First-principles data

crystal  symmetry  system  functional  remark  result  lab value
wurtzite InP  P63mc  -  GGA-PBE  -  E_form -0.2 eV per atom  InP (F-43m): formation enthalpy = -0.46 eV/atom (298 K)
MoS2  -  two-dimensional (2D) nanosheet, biaxial strain ε∥ = +2.4%  GGA-PBEsol  without LO-TO splitting  highest Γ-point phonon frequency 461 cm^-1  -
Ge4TiV  F222  -1.6% (001) biaxial strain  RPBE  -  density of states within about 0.2 eV of the Fermi energy 0.387 states/eV per atom  -
ZnMnTe2  Cm  -  HSE  -  largest single-site spin moment (m_max) 4.399 Bohr magnetons  -